Computed values

complex of one oxygen vacancy and 2 hydrogen atoms near the a-Al₂O₃/a-InGaZn₄O₇ interface, 5.2 Å into the a-Al₂O₃ from interface 1 | r²SCAN (remark: one site in one model; a nearby site is lower; a lower state of another sort isn't counted; includes a wider rearrangement of the stack; a lower structure may be missing; the passivant doesn't stay bonded at the defect; an unsure charge correction; not checked against measurements) | binding energy of 2 H relative to free atoms (positive = bound), with the Fermi level at the valence band maximum of amorphous InGaZn₄O₇: 7.57 eV | binding energy against dissociation into 2 free H atoms (positive = bound), at EF = EV + Eg/2 of amorphous InGaZn₄O₇: 6.25 eV | −ΔE for the capture of 2 free H atoms, EF at the CBM of a-InGaZn₄O₇: 4.93 eV